Crystal	Symmetry	Theory	Vibrational free energy (50 K) [meV/atom]	Vibrational free energy (100 K) [meV/atom]	Vibrational free energy (200 K) [meV/atom]	Vibrational free energy (298 K) [meV/atom]	Vibrational free energy (600 K) [meV/atom]	Vibrational free energy (1000 K) [meV/atom]
SrCo3(PO4)3	Imma	r2SCAN+U	86	85	77	64	-11	-163
LiSr3TaO6	R-3c	r²SCAN	52	50	37	15	-90	-287
Sm3GaO6	Cmc2_1	r²SCAN	59	57	46	28	-67	-249
BaAgAuSnSe4	C2	r2SCAN+rVV10	19	11	-20	-62	-235	-525
chalcopyrite InGaAs2	-	r2SCAN+rVV10	30	25	4	-27	-167	-411
Ca2MgP2	Cmc2_1	r²SCAN	39	37	23	0.0	-115	-326
SrCaO2	I4_1/amd	r²SCAN	47	45	34	13	-91	-286
Hf3ZrO8	P-1	r²SCAN	69	67	59	44	-38	-203
SrSnSe3	Pnma	r2SCAN+rVV10	22	17	-8	-44	-199	-464
ScIrO4	P2_1/c	r²SCAN	71	69	62	48	-31	-191
BaSrNiWO6	F-43m	r2SCAN+U	58	56	43	23	-78	-267
LuPt2Si2	P4/nmm	r²SCAN	34	29	8	-23	-161	-402
bowieite (rhodium sesquisulfide)	-	r²SCAN	51	50	40	22	-75	-260
ZnBeTe2	Cm	r2SCAN+rVV10	37	32	12	-18	-151	-386
Ti(TeO3)2	P2_1/c	r²SCAN	65	62	50	31	-66	-248
MnInCr4S8	F-43m	r²SCAN	43	41	28	5	-105	-309
In2BiSb	I-42d	r2SCAN+rVV10	17	9	-23	-66	-243	-538
AuTiF6	P-1	r2SCAN+U+rVV10	50	47	31	7	-105	-312
Ca5TaN5	Pbcm	r²SCAN	58	57	47	28	-65	-246
Li4RuTcO6	C2	r²SCAN	70	70	64	51	-24	-179
δ-yttrium pyrosilicate	Pnma	r²SCAN	84	83	75	62	-14	-166
SrGaAlTe4	P4/nbm	r2SCAN+rVV10	23	16	-10	-48	-209	-481
CaZn11	I4_1/amd	r²SCAN	25	21	-1	-34	-179	-432
BiMnO(PO4)	P2_1/c	r2SCAN+U	75	73	62	44	-45	-218